Computed values

With r2SCAN, we obtain for neutral Sb on the Se site (Sb_{Se}) (site 2 of 2) in monoclinic La4SnSbSe2 [P2/m, No. 10] (cell size N_atoms = 32) a mean density of states in a window of roughly ±0.4 eV centred on EF of 0.295 states/eV per atom.